First-principles data

Formula	Symmetry	Theory	Remark	Energy of mixing from VRu and CrRu in the Pm-3m structure [meV/atom]
tetragonal intermetallic VCrRu2	P4/mmm, no. 123	r²SCAN	doubtful: the cell and its end members may not have kept one structure	-64.24